First-principles data

Task: estimate the r2SCAN result for amorphous As5Se55S40 (remark: a learned potential made the glass).
Answer: zero-frequency dielectric constant 7.57

Task: estimate the r2SCAN with HSE06's shift result for amorphous Hf71Si20Y9 oxynitride with 50% N (remark: a learned potential made the glass).
Answer: calculated Tauc gap 3.47 eV and n(633 nm) 2.334

Task: estimate the r2SCAN with HSE06's shift result for amorphous Sb36Ge22S31Se11 (remark: a learned potential made the glass).
Answer: n(1550 nm) 3.878

Q: What does r2SCAN with HSE06's shift give for amorphous Si52La31Ti17 oxide (remark: a learned potential made the glass)?
A: The calculated Tauc gap is 4.37 eV and the n(633 nm) is 1.816.